{"compound": "Ti₃B₄C", "space_group": "P6₃/mmc", "method": "DFT-r2SCAN", "magnetic moment [μB per atom]": 0.00}
{"compound": "WAlSi₂", "space_group": "P4₂/mnm", "method": "DFT-r2SCAN", "magnetic moment [μB per atom]": 0.00}